First-principles data

[HSE06] AgPaVS4 [Imma]: computed band gap = 1.53 eV